DFT results

| Formula | Symmetry | System | Theory | Remark | Result | experiment |
|---|---|---|---|---|---|---|
| PtCuAl | P3m1, trigonal | - | DFT-PBE | - | formation enthalpy -0.35 eV per atom | - |
| AgGaSSe | - | freestanding sheet, using the InGaSSe cell parameters | PBE+D4 | - | theoretical electronic band gap 0.00 eV | - |
| NiBrI | R3m, rhombohedral | ε_biax = +4.5% in the (0001) plane, all other strains zero | rev-vdW-DF2 | - | total magnetic moment per atom 0.00 Bohr magnetons per atom | - |
| Ba2PrSbO6 | Fm-3m, cubic | - | DFT-r2SCAN | - | spin polarisation of the electronic states near the Fermi level 100 %; largest on-site spin moment 1.798 μB | - |
| V2Se3Te | - | freestanding sheet | DFT-PBEsol | doubtful | CBM depth below vacuum 5.11 eV | - |
| ScTaO4 | P-4m2 | at 10 GPa | DFT-PBE | - | harmonic mean of the directional hole effective masses 1.089 m_0 | - |
| NbNiAl2 | I-4m2, tetragonal | +3% biaxial strain parallel to (001) | DFT-PBEsol | - | lowest zone-center optical phonon frequency (negative if imaginary) 117.7 cm⁻¹ | - |
| SnGeO4 | P2/c, monoclinic | -2.4% biaxial strain parallel to (100) | B3LYP | - | theoretical direct band gap 4.117 eV | - |
| Hf2S3Se | - | freestanding sheet | DFT-r2SCAN | - | theoretical direct band gap 1.400 eV | - |
| Ni7Al2Pb2 | P-6m2, hexagonal | - | DFT-PBEsol | - | density of electronic states g(E) within roughly 0.4 eV on either side of the Fermi level 0.603 states/eV per atom | - |
| GaAlN2 | R3m, rhombohedral | uniaxial strain ε = -1.5% along [11-20] | PBE0@PBE | - | theoretical electronic band gap 4.65 eV | - |
| Fe2CoNi | P4/mmm, tetragonal | 2.5 GPa | DFT-PBEsol | - | density of electronic states g(E) within roughly 0.4 eV on either side of the Fermi level 1.076 states/eV per atom; spin polarisation of the electronic states near the Fermi level -67.51 %; largest on-site spin moment 2.705 μB | - |
| Hf3V2N5 | Immm | - | PW91 | doubtful: it includes the strain energy of another functional's geometry | formation enthalpy -1.46 eV per atom | - |
| ReSTe | P-3m1, trigonal | - | DFT (LDA) | - | density of electronic states g(E) within roughly 0.4 eV on either side of the Fermi level 0.713 states/eV per atom | - |
| Fe3Co | Cmmm | +0.8% uniaxial strain along [100] | DFT-PBEsol | - | total magnetic moment per atom 2.23 Bohr magnetons per atom | unstrained Fe3Co (phase not stated): saturation moment per atom = 2.5 μB (approximate peak value of Fe-Co alloys near this composition) |
| CdZnO2 | P3m1 | -1.5% biaxial strain in the (0001) plane, other dimensions held | SCAN | - | theoretical electronic band gap 0.32 eV | - |
| K3AgCr2O8 | P-3m1, trigonal | - | DFT-PBE | doubtful | me* 3.08 m_0 | - |
| alpha-LiFeO2-type lithium indium oxide | - | +2.4% biaxial strain parallel to (100) | DFT-PBEsol | - | ε(0) 24.9 | - |
| Mo2Ni9Ga3 | P-3m1 | - | DFT-PBE | - | theoretical k-mesh bandgap (can be wider than the actual bandgap, values under 0.1 eV given as 0) 0.00 eV | - |
| K4BiPO5 | Amm2 | - | PBEsol+D3 | - | formation enthalpy -1.58 eV per atom | - |
| La3FeAl2O9 | P4/mmm | - | MACE-MPA-0 (machine-learned potential) | without LO-TO splitting | highest phonon wavenumber at q = 0 (without LO–TO splitting) 655 cm⁻¹ | - |
| ZnGeSi2N4 | I-4, tetragonal | uniaxial strain ε = -3% along [001] | DFT-PBEsol | doubtful | density of electronic states g(E) within roughly 0.2 eV on either side of the Fermi level 0.070 states/eV per atom | - |
| tetragonal InTe | I4/mcm | at 4 GPa | DFT-PBE | - | relative volume variation -13.19 % | - |
| Co2VO3F3 | Pmn2_1, orthorhombic | - | PBE+U | - | cell volume per atom 11.3 Å3/atom | - |